Simulation summary

Crystal  Symmetry  Functional  Energy above the convex hull of competing phases [meV per atom]
CsSrAs  P4/nmm, tetragonal  r2SCAN  -78